Formula & Case & Method & Remark & Phonon thermal conductivity kph at 300 K for a Casimir length of 20 nm [W m⁻¹ K⁻¹] & Phonon thermal conductivity kph at 300 K for a Casimir length of 100 nm [W m⁻¹ K⁻¹] & Phonon thermal conductivity kph at 300 K for a Casimir length of 1000 nm [W m⁻¹ K⁻¹] \\
\hline
aluminum nitride & Ca dopant on an Al site (CaAl), charge state -1, free-carrier scattering neglected, defect concentration 1 × 10²⁰ cm⁻³, directionally averaged & HSE06 (partly with r2SCAN force constants) + T-matrix and Boltzmann transport & the same calculation in r2SCAN missed its lab check on dopants that give free carriers; the defect's scattering is probably a little low & 29.1 & 60.5 & 99.7 \\